DFT results

CaO3Ru (Cmcm) by DFT-HSE06 => density of states within about 0.4 eV of the Fermi level 0.314 states/eV per atom